crystal; space group; case; functional; remark; result
otherwise hydrogen-terminated diamond(111); -; reaction H(g) + CH3* → CH4(g) (abstraction by a radical) at a surface C atom, H adsorbed on a neighbouring C atom, 0.88 nm² slab cell; RPBE//r2SCAN+rVV10; r2SCAN+rVV10 missed its lab check on barriers; "activation barrier from the adsorbed state 0.97 eV; E_TS − E(separated reactants) 0.99 eV; E_b,rev referenced to the adsorbed products 2.69 eV"
hexagonal La2O3; -; Y-Y pair (Y_La–Y_La), charge +1, spin 1/2, about Cs symmetry, nucleus: O with 1 O at 2.36 Å, 2 Y at 2.56 Å and 4 La at 2.64 to 3.08 Å, with the most spin; r2SCAN on HSE06 geometries; -; "¹⁷O C_Q -9.73 MHz; Voronoi atomic spin population ρ 0.574 electrons"
3C-SiC; -; C-Al pair (C_Si–Al_Si), ground-state structure at each charge state q; DFT (r2SCAN); not checked against measurements; "Ω_rel for q = -1 with E_F at the valence-band maximum -6.0 Å^3; charge-state -1 relaxation volume, Fermi level pinned to the conduction band edge -5.6 Å^3; minimum dE_f/dε over defect orientations for biaxial tensile strain in the (001) plane, q = -1, E_F at the VBM 100 meV/%; upper bound over defect orientations of the formation energy change per unit tensile biaxial strain in the (001) plane, charge -1, Fermi level at VBM 122 meV/%; minimum ∂E_form/∂ε over orientations, uniaxial tension along [110] with lateral relaxation, charge state -1, Fermi level at E_v 47 meV/%; max ∂E_form/∂ε for [110] uniaxial stress, tension positive, maximum taken over orientations, charge state q = -1, ε_F = VBM 67 meV/%"
La interstitial in a-MgSiO3; -; net charge +1, Fermi energy at midgap, cell average over ground-state sites; DD-PBE0 on r2SCAN geometries; "not checked against measurements; a learned potential made the glass"; solution energy relative to a free La atom -6.51 eV
aqueous cleavage of the Si-O bond of Si(OH)3-OSO2OH (a cluster model of SiO2 in sulfuric acid) by OH⁻ with N(CH3)4⁺; -; extra explicit H2O: 3, etchant: 1 mol/L, preassociated, mechanism: associative; PBE0-D3(BJ)/SMD//B3LYP-D4; this method missed its lab check; "Gibbs free energy of the reactant complex relative to the separated reactants at 25 °C -142.9 kJ/mol; Gibbs energy of activation Δ‡G for TS1 measured from the isolated reactants (formation of the Si-O bond, 25 °C) -97.6 kJ/mol; ΔG(separated reactants → intermediate adduct) at 25 °C -111.4 kJ/mol; relative free energy of the product complex (PC) at 25 °C, with the sum of the isolated reactants set to zero -153.7 kJ/mol"
reduced-density amorphous InGaZnO4 (ρ = 5.24 g cm⁻³); -; "O atom (neighbours Ga at 1.83 Å (which has 2 O), Zn at 1.87 Å (3 O), Zn at 1.98 Å (4 O); 2.76 Å from the defect) at an O vacancy holding one H (charge 0; as H on metal; the missing O was bonded to 2 Ga and 1 Zn; nearest metals Ga at 2.1 Å, Ga at 2.5 Å, Zn at 2.7 Å, Ga at 3.4 Å and In at 3.4 Å)"; LAK on r2SCAN geometries; "a learned potential made the glass; this form is never the stable one in HSE06"; "s-like net spin within the atom's PAW radius 0.008 electrons; l = 1 projected spin population in the atom's PAW augmentation sphere 0.094 electrons"
tetragonal ordered Ga0.5Al0.5Sb; P-4m2, #115; W in an interstitial position, ordered alloy, elemental reference states for all atomic chemical potentials; rev-vdW-DF2 with HSE06 band edges; "a lower state may be missing; not checked against measurements"; "defect formation energy with E_F halfway between the VBM and CBM 4.24 eV; defect charge state q (E_F at midgap) 0.00 e"
α-cristobalite SiO2(101) slab with 4.9 single Si–OH groups per square nanometer of surface; -; "reaction O-Si(SiCl3)Cl2* + tBuOH → O-Si(SiCl3)Cl(OtBu)* + HCl (co-reactant's ligand exchange; following O-H* + Si2Cl6 → O-Si(SiCl3)Cl2* + HCl; the grafted Si is bonded to one O of the surface; SiCl3 = trichlorosilyl), slab area 1.63 nm² per cell"; r2SCAN+rVV10; -; "zero-point energy correction to the activation barrier from the adsorbed state -0.02 eV; zero-point vibrational energy (ZPVE) correction to the transition state energy with respect to the isolated reactants 0.02 eV; zero-point correction to the adsorption energy of the unreacted molecule 0.04 eV; ZPE(separated products) − ZPE(separated reactants) -0.12 eV"